Crystal  Space group  System  Functional  Remark  Electron affinity [eV]  lab value
Rb$_{3}$Bi  P6$_{3}$/mmc, no. 194  (0001) facet, film thickness 11.6 Å  revPBE+D3(BJ)  -  1.92  -
ordered GaTe$_{0.5}$Se$_{0.5}$  P3m1, no. 156  2D sheet, 2-layer stack  r2SCAN  doubtful  4.39  -
AlVO4  I-4m2  (100) surface, 7.4 Å film  PBEsol+U  -  6.35  -
Cd$_{3}$S$_{2}$Se  Imm2, no. 44  (010) facet, film thickness 12.6 Å  HSE06  -  4.14  -
AlAs  -  thin film exposing the (10$\bar{1}$0) face, ca. 14 Å thick, outermost arsenic exchanged for phosphorus  PBE  -  3.76  -
NaI  Fm-3m  (110) surface, 6.8 Å film  PBEsol  -  2.44  NaI (Fm-3m): electron affinity 1.5 eV
α-NaN$_{3}$  -  (100) facet, film thickness 17.7 Å  LDA  -  1.80  -
anti-CdCl2-type Cs$_{2}$O  -  (11$\bar{2}$0) facet, film thickness 6.2 Å  r2SCAN  -  1.21  Cs2O (R-3m): electron affinity 0.6 eV (approximate)
epsilon-GaTe  P$\bar{6}$m2, no. 187  2D sheet, 2-layer stack  optB86b-vdW  -  4.05  -
rock-salt ZnO  Fm-3m  (001) surface, 8.5 Å film  HSEsol  -  3.85  ZnO (P63mc): electron affinity 4.5 eV
corundum-type In2O3  R-3c  (0001) surface, 4.9 Å film  LDA  -  4.68  In2O3 (Ia-3): electron affinity 4.5 eV
Zn$_{5}$S$_{2}$Se$_{2}$Te  Imm2, no. 44  (100) facet, film thickness 6.0 Å  PBEsol  -  3.77  -
AlB$_{4}$As$_{5}$  R3m, no. 160  (11$\bar{2}$0) facet, film thickness 3.5 Å  PBEsol  -  4.18  -
BaCuTeF  P4/nmm, no. 129  (100) facet, film thickness 8.6 Å  LDA  -  2.17  -
MgGeN$_{2}$  P3m1, no. 156  (11$\bar{2}$0) facet, film thickness 4.9 Å  PBE+D3(BJ)  -  4.18  -
Tl$_{2}$O  R$\bar{3}$m, no. 166  2D sheet, 2-layer stack  PBE+D3  -  3.67  -
CoNbO4  C2/m  (100) surface, 11.5 Å film  PBEsol  -  6.76  -
Si2CGe  R3m  (11-20) surface, 3.4 Å film  PBE  -  4.19  -
CuInP$_{2}$Se$_{6}$  P$\bar{3}$1c, no. 163  2D sheet, 2-layer stack  PBE+D3  -  4.84  -
InAlO3  R3m  (11-20) surface, 6.6 Å film  r2SCAN  -  4.71  -
CdHgSSe  R3m, no. 160  (11$\bar{2}$0) facet, film thickness 6.5 Å  HSE06  -  4.26  -
KLaHf$_{2}$O$_{6}$  I$\bar{4}$2m, no. 121  (100) facet, film thickness 11.4 Å  r2SCAN+D3(BJ)  -  1.89  -
InS  -  2D sheet  PBE+D3  -  3.67  -
ferroelectric LiNbO3  R3c  (11-20) surface, 10.3 Å film  PBE  -  3.82  LiNbO3 (R3c): electron affinity 1.5 eV